## ordered W0.5Mo0.5O2, nanosheet
DFT-PBE results
ionisation energy: 6.51 eV

## GeSe, sheet, +1.6% biaxial strain in its plane
DFT-PBE results
ionisation energy: 4.73 eV

## Tl4O3, nanosheet
DFT-PBEsol results
ionisation energy: 4.58 eV

## ordered MoSe0.5S1.5, nanosheet, in-plane εxx = εyy = +1.6%
DFT-PBE results
remark: doubtful
ionisation energy: 5.46 eV

## Hf3S4Se2, sheet, +0.75% biaxial strain in its plane
DFT-PBEsol results
ionisation energy: 6.02 eV

## gallium telluride (GaTe), nanosheet, in-plane εxx = εyy = -0.5%
DFT-PBEsol results
ionisation energy: 4.97 eV

## Sb2Se2Te, sheet
DFT-PBE results
remark: doubtful
ionisation energy: 5.03 eV

## ReNbS2Te2, nanosheet
DFT-PBE results
remark: doubtful
ionisation energy: 4.18 eV

## Hf4ZrSe10, sheet, +2.4% biaxial strain in its plane
DFT-PBEsol results
ionisation energy: 5.71 eV

## VReS4, nanosheet
WC results
ionisation energy: 5.66 eV

## SnSiSSe3, nanosheet
PW91 results
remark: doubtful
ionisation energy: 5.97 eV

## WMoO6, sheet, -0.75% biaxial strain in its plane
DFT (LDA) results
remark: doubtful
ionisation energy: 8.32 eV

## ordered WS0.5Se1.5, nanosheet
DFT-PBE results
remark: doubtful
ionisation energy: 5.05 eV

## ordered GeSe0.25S1.75, nanosheet, keeping the Sn4SeS7 lattice
DFT-PBEsol results
remark: doubtful
ionisation energy: 6.68 eV

## HfSnS2Se2, nanosheet, in-plane εxx = εyy = +3%
DFT-PBEsol results
remark: doubtful
ionisation energy: 6.26 eV

## boron phosphide (BP), nanosheet
DFT (r2SCAN) results
ionisation energy: 5.28 eV

## Sn2SeTe, sheet, +2% biaxial strain in its plane
DFT (r2SCAN) results
ionisation energy: 4.55 eV

## In2Ga2Se3Te, nanosheet, in-plane εxx = εyy = +1.5%
HSE06@PBE results
remark: doubtful
ionisation energy: 5.81 eV

## In6TeS2Se3, nanosheet, in-plane εxx = εyy = +2.4%
LAK results
remark: doubtful
ionisation energy: 6.05 eV

## Pb2NBr, nanosheet
DFT-PBEsol results
ionisation energy: 5.74 eV

## GeBiSbTe4, nanosheet, in-plane εxx = εyy = -2%
DFT-PBE results
remark: doubtful
ionisation energy: 4.53 eV

## AuCl, sheet, on the lattice of AuBr
hybrid DFT (HSE06) results
ionisation energy: 6.58 eV

## GeSb2S4, nanosheet, in-plane εxx = εyy = -1%
optB88-vdW results
remark: doubtful
ionisation energy: 5.14 eV

## GeBi2Te4, sheet
LAK results
ionisation energy: 5.27 eV